First-principles data

hexagonal SrAuAs(112̄0) surface (P6̄m2, hexagonal) (t_film = 4.4 Å) was studied in DFT-PBEsol, where its electron affinity χ equals 3.04 eV. A freestanding sheet of trigonal Zr₂TiSe₆ (P3̄1m, trigonal) (2 monolayers) was studied in rVV10, where its electron affinity χ equals 5.42 eV. Within LAK, the (11-20) surface of SrGaSiH (P3m1) (8.3 Å film) is found to have an electron affinity χ of 3.30 eV. trigonal BaFeTeO₆(112̄0) surface (P312, trigonal) (t_film = 5.1 Å) was studied in r2SCAN+rVV10, where its electron affinity χ equals 5.29 eV. Within hybrid DFT (HSE06), the (100) surface of EuFCl (P4/nmm) (10.1 Å film) is found to have an electron affinity χ of 1.21 eV. The (100) surface of Ga4AlN3P2 (C2) (7.7 Å film) was studied in HISS (remark: doubtful: the cells may differ in a second way, such as a distortion that only some of them made, so their differences needn't come from the stated change), where its electron affinity χ equals 4.45 eV. The (11-20) surface of Si4CGe3 (P3m1) (3.7 Å film) was studied in DFT (r2SCAN), where its electron affinity χ equals 4.40 eV. Within DFT (LDA), orthorhombic InAl₂Sb₃(0 1 0) surface (Imm2, orthorhombic) (t_film = 13.3 Å) is found to have an electron affinity χ of 4.10 eV. A sheet of tolbachite (CuCl2) (C2/m) (3 layers) was studied in DFT (LDA), where its electron affinity χ equals 6.58 eV. Within r2SCAN+D3(BJ), a freestanding sheet of monoclinic Ti₂TeSe₆ (C2/m, monoclinic) (1 monolayer) is found to have an electron affinity χ of 5.21 eV. Within hybrid DFT (HSE06), tetragonal RbK₂OsO₄(1 0 0) surface (I4̄m2, tetragonal) (t_film = 15.8 Å) is found to have an electron affinity χ of 3.49 eV. Within BEEF-vdW, rhombohedral YGaSe₂(112̄0) surface (R3̄m, rhombohedral) (t_film = 6.0 Å) is found to have an electron affinity χ of 3.84 eV. monoclinic AuAlS₂(1 1 0) surface (P2/c, monoclinic) (t_film = 15.7 Å) was studied in DFT (r2SCAN), where its electron affinity χ equals 5.08 eV. A neutral I monovacancy in a sheet of Ca₂MnI₆ (36-site supercell) was studied in DFT (r2SCAN), where its electron affinity χ equals 3.21 eV. rhombohedral CuBiS₂(112̄0) surface (R3̄m, rhombohedral) (t_film = 8.3 Å) was studied in DFT-PBEsol, where its electron affinity χ equals 3.63 eV. Within DFT-PBEsol, trigonal CoAs₂O₆(112̄0) surface (P3̄1m, trigonal) (t_film = 7.2 Å) (remark: not the ground state) is found to have an electron affinity χ of 5.92 eV. antifluorite lithium sulfide(1 1 0) surface (Fm3̄m, cubic) (t_film = 4.0 Å) was studied in DFT (r2SCAN), where its electron affinity χ equals 1.48 eV. orthorhombic BaAg₂GeS₄(0 0 1) surface (I222, orthorhombic) (t_film = 8.0 Å) was studied in DFT (LDA), where its electron affinity χ equals 4.04 eV. Within r2SCAN+D3(BJ), a freestanding sheet of trigonal InGaTe₂ (P3m1, trigonal) (1 monolayer) (remark: doubtful) is found to have an electron affinity χ of 3.79 eV. Within WC, chalcopyrite GaAlAs₂(1 1 0) surface (I4̄2d, tetragonal) (t_film = 18.0 Å) is found to have an electron affinity χ of 4.25 eV. trigonal Al₄PAsSb₂(112̄0) surface (P3m1, trigonal) (t_film = 10.3 Å) was studied in DFT-PBEsol, where its electron affinity χ equals 4.00 eV. Within PBEsol+D3, a freestanding sheet of monoclinic Sn₅S₂Se₈ (C2/m, monoclinic) (1 monolayer) is found to have an electron affinity χ of 5.20 eV. Within hybrid DFT (HSE06), tetragonal Pb₃Sn₂SeTe₄(1 1 0) surface (I4/mmm, tetragonal) (t_film = 12.6 Å) is found to have an electron affinity χ of 3.50 eV. Within DFT-PBEsol, orthorhombic CsHg₂GaSe₄(0 0 1) surface (I222, orthorhombic) (t_film = 13.7 Å) is found to have an electron affinity χ of 4.09 eV. monoclinic NaO₂Br(0 1 0) surface (P2₁/c, monoclinic) (t_film = 11.3 Å) was studied in r2SCAN+SOC, where its electron affinity χ equals 2.17 eV. Within HISS, monoclinic FeBi₂F₈(0 1 0) surface (C2/m, monoclinic) (t_film = 7.3 Å) is found to have an electron affinity χ of 2.86 eV. Within rVV10, a freestanding sheet of rhombohedral Sn₃S₄Se₂ (R3, rhombohedral) (2 monolayers) (remark: doubtful) is found to have an electron affinity χ of 5.37 eV. Within r2SCAN+rVV10, a freestanding sheet of rhombohedral PtPd₂Te₃Se₃ (R3, rhombohedral) (1 monolayer) (remark: doubtful) is found to have an electron affinity χ of 4.22 eV. monoclinic AgIn₂Te₃I(0 1 0) surface (Cm, monoclinic) (t_film = 8.9 Å) was studied in DFT (r2SCAN), where its electron affinity χ equals 3.94 eV. beta-UCdO₄(0 1 0) surface (t_film = 10.6 Å) was studied in DFT (r2SCAN), where its electron affinity χ equals 4.90 eV. Within TM, tetragonal CsMgBi(1 0 0) surface (P4/nmm, tetragonal) (t_film = 5.0 Å) is found to have an electron affinity χ of 1.58 eV. Within HISS+SOC, monoclinic In₂Ga₃P₂Sb₃(0 1 0) surface (Cm, monoclinic) (t_film = 8.5 Å) is found to have an electron affinity χ of 3.74 eV.